According to r²SCANh, NaBiNiWO$_6$ in P2$_1$ has a net moment of 0.0 μB/atom.
According to r²SCAN+rVV10, Rb12Na5MoBi5Cl in Amm2 (remark: the magnetic order is undecided) has a net moment of 0.2 μB/atom.
According to DFT (r2SCAN), Hf$_3$BN in Pnma has a net moment of 0.0 μB/atom.
At the DFT (r2SCAN) level, GdGeBO$_5$ in P2$_1$/c (remark: the magnetic order is undecided) shows a net moment of 0.0 μB/atom.
At the r²SCAN+rVV10 level, MoS$_4$ in I4/mcm shows a net moment of 0.0 μB/atom.
According to DFT (r2SCAN), Zn3V2O8 in P4332 has a net moment of 0.0 μB/atom.
At the DFT (r2SCAN) level, Nb2O3 in P-1 shows a net moment of 0.0 μB/atom.
At the DFT (r2SCAN) level, In$_4$HfRu(BO$_3$)$_6$ in P$\bar{1}$ shows a net moment of 0.0 μB/atom.
According to r²SCAN+rVV10, Cs$_2$InGaF$_6$ in R$\bar{3}$m has a net moment of 0.0 μB/atom.
According to r²SCAN+rVV10, CdBe$_3$Te$_4$ in Pmn2$_1$ has a net moment of 0.0 μB/atom.
According to DFT (r2SCAN), NiPt$_2$InSb$_2$ in P6$_3$/mmc has a net moment of 0.0 μB/atom.
According to DFT (PBEsol), half-Heusler TiCoSb in F-43m has a net moment of 0.0 μB/atom.
According to DFT (r2SCAN), Ra$_4$Bi$_2$RhIrO$_{10}$ in C2 has a net moment of 0.0 μB/atom.
According to r²SCAN+rVV10, BiReO$_5$ in P$\bar{1}$ has a net moment of 0.0 μB/atom.
According to r²SCAN+rVV10, AsTe$_3$ in P$\bar{3}$ has a net moment of 0.0 μB/atom.
At the r²SCAN+rVV10 level, Ag3TaF8 in C2/c shows a net moment of 0.0 μB/atom.
At the r²SCAN+D4 level, AuTiTe$_4$ in P2$_1$/m shows a net moment of 0.0 μB/atom.
According to r²SCAN+rVV10, LiSr$_4$BiTe$_3$ in P6$_3$/mmc has a net moment of 0.0 μB/atom.
At the r²SCAN+rVV10 level, RbTa$_7$Mo$_2$N$_{10}$ in P6$_3$/mmc shows a net moment of 0.0 μB/atom.
According to DFT (r2SCAN), KBaScWO$_6$ in P4/nmm has a net moment of 0.0 μB/atom.
According to DFT (r2SCAN), ZrNbC$_2$ in Fd$\bar{3}$m has a net moment of 0.0 μB/atom.
At the hybrid DFT (HSE06) level, AlTaO$_4$ in P$\bar{4}$2$_1$m shows a net moment of 0.0 μB/atom.
According to DFT (r2SCAN), PbSn3O8 in Cmmm has a net moment of 0.0 μB/atom.
According to DFT (r2SCAN), VFe$_2$Zn in Fm$\bar{3}$m has a net moment of 0.9 μB/atom.